Calculated properties

[DFT-r2SCAN] monoclinic Dy3Fe2B10 (P2/m, No. 10): volume per atom = 10.2 Å³/atom